First-principles data

## single W atom on freestanding 1H-TaS2 monolayer with one S vacancy in the top S layer, activated state for permeation through the membrane
rev-vdW-DF2 results
sheet deformation energy: 3.65 eV